Computed values

| compound | space group | theory | result |
|---|---|---|---|
| GeSbSe | C2/m, #12 | HSE06 with spin-orbit coupling | E_inv (HSE06, negative for inverted bands) 1.20 eV; HSE06+SOC band gap 0.37 eV; HSE06 topological band gap 0.00 eV |
| arsenic selenide (As2Se3) | C2/m, #12 | HSE06 with spin-orbit coupling | E_inv (HSE06, negative for inverted bands) 1.17 eV; HSE06+SOC band gap 0.92 eV |
| zinc-blende mercuric sulfide | - | HSE06 with spin-orbit coupling | E_inv (HSE06, negative for inverted bands) 0.32 eV |